hexagonal Sc$_{10}$Ge$_3$Sb$_3$ (space group P$\bar{6}$2m, #189)
functional: DFT-r2SCAN
real part ε$_1$ of the complex permittivity for 633 nm light: 5.0
ε$_2$ at 633 nm: 16

monoclinic InCuSr (space group C2/m, #12)
functional: DFT-r2SCAN
real part ε$_1$ of the complex permittivity for 633 nm light: -7.1
ε$_2$ at 633 nm: 14

hexagonal Ga$_2$CoNb$_6$ (space group P$\bar{6}$2m, #189)
functional: DFT-r2SCAN
real part ε$_1$ of the complex permittivity for 633 nm light: 2.3
ε$_2$ at 633 nm: 27

Ca2LaZn3 (space group Cmmm)
functional: DFT-r2SCAN
real part ε$_1$ of the complex permittivity for 633 nm light: -6.8
ε$_2$ at 633 nm: 15

orthorhombic Zn$_3$Sr$_2$Ge (space group Pmm2, #25)
functional: DFT-r2SCAN
real part ε$_1$ of the complex permittivity for 633 nm light: -4.6
ε$_2$ at 633 nm: 9.5

ZrCoSn (space group P-62m)
functional: DFT-r2SCAN
real part ε$_1$ of the complex permittivity for 633 nm light: 14
ε$_2$ at 633 nm: 29

Mg3Pd3Ga2 (space group Cmcm)
functional: DFT-r2SCAN
real part ε$_1$ of the complex permittivity for 633 nm light: -15
ε$_2$ at 633 nm: 10

tetragonal PtLaCa (space group P4/mmm, #123)
functional: DFT-r2SCAN
real part ε$_1$ of the complex permittivity for 633 nm light: -7.5
ε$_2$ at 633 nm: 13